Calculated properties

With HSE06-D3(BJ)//r²SCAN+rVV10, we obtain for the reaction Hf(NMe2)4 → HfC8H24N4(H)* (in which the surface's O-H bond parts, with what it took from the surface in brackets; Hf(NMe2)4 = tetrakis(dimethylamido)hafnium) at a full inhibitor layer of 1,3-dimethylimidazol-2-ylidene (bound by IMe + H* → C5H9N2*; 0.8 per nm²) on a-HfO₂ with a surface OH coverage of 6.7 per nm² (in-plane cell area 1.19 nm²) (remark: not checked against measurements; one patch of a glass that a learned potential made; other bonds change too) an E(adsorbed products) − E(separated reactants) of -2.49 eV.
With rev-vdW-DF2//r²SCAN+rVV10, we obtain for the reaction [C5H7O2]* + Mo(NMe2)4 → NMe2* + [C5H7O2]Mo(NMe2)3* (Mo(NMe2)4 = tetrakis(dimethylamido)molybdenum) at a full inhibitor layer of acetylacetone (enol) (bound by Hacac → C5H7O2* + ½ H2; 3.4 per nm²), less one molecule per cell, on clean (100)-oriented TiN surface (in-plane cell area 1.78 nm²) (remark: not checked against measurements; other bonds change too) an E(adsorbed products) − E(separated reactants) of 0.60 eV.
With rev-vdW-DF2, we obtain for *AlI₄ → *AlI₃ + *I on Al₃Ta(110) (Al-terminated) (remark: this method puts whole depositions too far uphill; a bond is so stretched that an adsorbate may be little more than its pieces) a reaction energy with each species adsorbed separately of -0.70 eV.
With ωB97M-V//r²SCAN+rVV10, we obtain for the etch step (*Si)SiCl3 + HCl(g) → *SiH + SiCl4(g) (HCl breaking the last Si-Si back bond; once the site has reacted with 2 HCl) on Si(111), with one H on each top Si atom (1.15 nm² cell) (remark: not checked against measurements; other bonds change too; the product probably lies well above its usual form) a ΔE_rxn (separated reactants → separated products) of -0.46 eV.